Calculated properties

CsVWO$_{6}$ (No. 5) / r²SCAN / volume per atom: 14.7 Å^3/atom
ZrTa$_{2}$AlC$_{2}$ (No. 194) / r²SCAN / spectral width of the hyperbolic region: 0.01 eV / CIELAB chroma C*$_{ab}$: 2 / CIELAB L*: 75 / CIE a*: 1 / color coordinate b*: 2 / lowest plasma energy ħω_p over all polarisations: 2.25 eV